Computed values

- CaNiSi2O6 (No. 15): HSE06, on the structure from r2SCAN+U, of the electrons alone, at long wavelengths linear birefringence 0.037, refractive index 1.740; vs experiment: refractive index = 1.7362 (clinopyroxene, at 589 nm, least principal value)
- Sr2Sb2O7 (No. 74): DFT-r2SCAN low-frequency dielectric constant 13
- silver magnesium gallium telluride AgMg2GaTe4 (No. 121): DD-r2SCANH with spin-orbit coupling calculated band gap 2.3 eV
- CuIn5Te8 (P-4): r2SCAN+rVV10 bulk elastic modulus 31 GPa